DFT results

A surface Co atom (bonded to 9 Co, and to W of the adsorbate; 0.1 Å below the adsorbate-free surface's top heavy atom) beside intact adsorbed WCl5 on clean Co(0001) surface (coverage = 1.19/nm2) was studied in r²SCAN ΔSCF on r²SCAN+rVV10 geometries (remark: its lab check passed, but had no case like this; its calibration, in a metal, may not carry over; about the mean of a spin-split line), where its core-level Co 2p3/2 binding energy (from the Fermi level, calibrated to one measured line) equals 778.44 eV. Within RPBE ΔSCF on r²SCAN+rVV10 geometries, a Co atom (bonded to 5 C, and to 2 Al and 2 Ru of the surface) of intact adsorbed CoCp2 on bare RuAl(110) surface (coverage = 1.00/nm2) (remark: its lab check passed, but had no case like this; partly dissociated, with a bond stretched by over 18%; may be in another magnetic state; its calibration, in a metal, may not carry over; at best metastable, as a reacted form is lower; less sure for a transition metal in a compound) is found to have a core-level Co 2p3/2 binding energy (from the Fermi level, calibrated to one measured line) of 777.95 eV. A Co atom (in C7H5CoO2; bonded to 7 C) of reacted CoCp(CO)2 (turned into C7H7CoNO2 (with NH2 from the slab, on Hf)) on amino-functionalized (001) facet of monoclinic-phase HfO$_2$, carrying 3.8 NH$_2$ bridges and 3.8 OH bridges per nm² (coverage = 0.95/nm2) was studied in PBEsol ΔSCF on r²SCAN+rVV10 geometries (remark: its lab check passed, but had no case like this; the surface is metastable, as it has a lower form; its calibration, in a metal, may not carry over; other products may be lower; less sure for a transition metal in a compound), where its core-level Co 2p3/2 binding energy (from the vacuum level of the adsorbate-free surface, calibrated to one measured line) equals 784.03 eV. Within r²SCAN ΔSCF on r²SCAN+rVV10 geometries, a Co atom (in C5H5Co; bonded to 5 C, and to 4 W of the surface) of the adsorbed product of the step CoCp2 → Co(C5H5)* + C5H5* on clean W(110) surface (coverage = 0.88/nm2) (remark: its lab check passed, but had no case like this; its calibration, in a metal, may not carry over; the product may have lower forms; less sure for a transition metal in a compound) is found to have a core-level Co 2p3/2 binding energy (from the Fermi level, calibrated to one measured line) of 778.67 eV.